indium gallium aluminum phosphide (InGa2AlP4) (P-42m) by r2SCAN+D4 → mean high-frequency relative permittivity 8.922, long-wavelength refractive index n∞ averaged over polarisation directions 2.987
Sr4O2IBr3 (Cm) by r2SCAN+D3(BJ) → mean high-frequency relative permittivity 3.313, long-wavelength refractive index n∞ averaged over polarisation directions 1.820
K2RbBiF6 (R3) by DFT (PBEsol) → mean high-frequency relative permittivity 2.194, long-wavelength refractive index n∞ averaged over polarisation directions 1.481, optical anisotropy Δn (ne − no) -0.017
SrBrI (P4/nmm) by DFT (PBEsol) → mean high-frequency relative permittivity 4.271, long-wavelength refractive index n∞ averaged over polarisation directions 2.067, optical anisotropy Δn (ne − no) 0.009
Rb2Cs2OIBr (I4mm) by DFT (PBEsol) (remark: doubtful) → mean high-frequency relative permittivity 2.999, long-wavelength refractive index n∞ averaged over polarisation directions 1.732
Be4Si3CN8 (C2), -3.6% uniaxial strain along [001], other dimensions held by EV93 → mean high-frequency relative permittivity 4.416, long-wavelength refractive index n∞ averaged over polarisation directions 2.101
calcium magnesium selenide (CaMg3Se4) (Cm) by r2SCAN+D4 → mean high-frequency relative permittivity 4.140, long-wavelength refractive index n∞ averaged over polarisation directions 2.035
In3Na3SeS5 (P31m) by DFT (PBEsol) → mean high-frequency relative permittivity 6.327, long-wavelength refractive index n∞ averaged over polarisation directions 2.515, optical anisotropy Δn (ne − no) -0.370
rubidium lead arsenide (Rb2PbAs2) (Ibam) by DFT (PBEsol) (remark: doubtful) → mean high-frequency relative permittivity 8.335, long-wavelength refractive index n∞ averaged over polarisation directions 2.887
indium gallium aluminum arsenide (InGa2Al3As6) (P3m1) by r2SCAN meta-GGA (remark: doubtful) → mean high-frequency relative permittivity 9.634, long-wavelength refractive index n∞ averaged over polarisation directions 3.104
CaSr2BaSeS3 (Pm) by DFT (PBEsol) → mean high-frequency relative permittivity 5.157, long-wavelength refractive index n∞ averaged over polarisation directions 2.271
GaInSeS (Pm) by r2SCAN meta-GGA (remark: doubtful) → mean high-frequency relative permittivity 7.022, long-wavelength refractive index n∞ averaged over polarisation directions 2.650
B2PAs (P-4m2), at 4 gigapascals by DFT (PBEsol) (remark: doubtful) → mean high-frequency relative permittivity 9.659, long-wavelength refractive index n∞ averaged over polarisation directions 3.108
CsGeTeS2 (P1) by DFT (PBEsol) (remark: doubtful) → mean high-frequency relative permittivity 7.482, long-wavelength refractive index n∞ averaged over polarisation directions 2.735
sodium calcium lutetium hydride (NaCaLuH6) (P-6), (0001)-plane biaxial strain: -1.5% by AK13 → mean high-frequency relative permittivity 3.400, long-wavelength refractive index n∞ averaged over polarisation directions 1.844, optical anisotropy Δn (ne − no) 0.071
LiCsGeF6 (P312) by AK13 → mean high-frequency relative permittivity 1.823, long-wavelength refractive index n∞ averaged over polarisation directions 1.350, optical anisotropy Δn (ne − no) 0.011
Zn2HgBeMg2S6 (C2) by r2SCAN meta-GGA → mean high-frequency relative permittivity 5.181, long-wavelength refractive index n∞ averaged over polarisation directions 2.276
rubidium lithium thallium iodide (Rb2LiTlI4) (P2/m) by DFT (PBEsol) → mean high-frequency relative permittivity 3.807, long-wavelength refractive index n∞ averaged over polarisation directions 1.951
CdMgGe2P3As (P1) by DFT (PBEsol) (remark: doubtful) → mean high-frequency relative permittivity 11.87, long-wavelength refractive index n∞ averaged over polarisation directions 3.445
cesium sodium arsenide (CsNa2As) (Fm-3m) by SOGGA (remark: doubtful) → mean high-frequency relative permittivity 10.17, long-wavelength refractive index n∞ averaged over polarisation directions 3.189
cesium iodate (R3m) by r2SCAN+D3(BJ)-ATM → mean high-frequency relative permittivity 3.266, long-wavelength refractive index n∞ averaged over polarisation directions 1.807, optical anisotropy Δn (ne − no) -0.118
titanium orthosilicate (Cmmm) by r2SCAN+D3(BJ) → mean high-frequency relative permittivity 5.135, long-wavelength refractive index n∞ averaged over polarisation directions 2.266
Ba4SbICl4 (Cm) by DFT (PBEsol) (remark: doubtful: differences from other cells or methods may come from unequal k-meshes, smearings or other settings) → mean high-frequency relative permittivity 4.368
Zr2SiGeO8 (I-4m2), (110)-plane biaxial strain: +2% by r2SCAN+D3(BJ)-ATM → mean high-frequency relative permittivity 4.053, long-wavelength refractive index n∞ averaged over polarisation directions 2.013
potassium rhodium oxide (KRhO2) (P63/mmc) by HLE16 → mean high-frequency relative permittivity 6.473, long-wavelength refractive index n∞ averaged over polarisation directions 2.544
NaPS2 (Cc) by r2SCAN+D3(BJ) → mean high-frequency relative permittivity 4.612, long-wavelength refractive index n∞ averaged over polarisation directions 2.148
barium copper oxide (Ba2Cu2O3) (C2/m) by r2SCAN meta-GGA → mean high-frequency relative permittivity 4.208, long-wavelength refractive index n∞ averaged over polarisation directions 2.051
calcium copper selenide (CaCu2Se2) (P-3m1) by DFT (PBEsol) (remark: doubtful) → mean high-frequency relative permittivity 10.18, long-wavelength refractive index n∞ averaged over polarisation directions 3.190
sodium calcium lanthanum bromide (NaCaLaBr6) (P3), same cell size and shape as NaSrLaBr6 by GAM → mean high-frequency relative permittivity 4.169, long-wavelength refractive index n∞ averaged over polarisation directions 2.042, optical anisotropy Δn (ne − no) 0.062
lithium cadmium aluminum selenide (LiCd2AlSe4) (I-4), at 8 gigapascals by HLE16 → mean high-frequency relative permittivity 4.671, long-wavelength refractive index n∞ averaged over polarisation directions 2.161, optical anisotropy Δn (ne − no) -0.033
magnesium zinc sulfide (Mg2Zn3S5) (Imm2) by DFT (PBEsol) → mean high-frequency relative permittivity 5.229, long-wavelength refractive index n∞ averaged over polarisation directions 2.287
AlGaV2O8 (C2/m) by DFT (PBEsol) → mean high-frequency relative permittivity 4.298, long-wavelength refractive index n∞ averaged over polarisation directions 2.073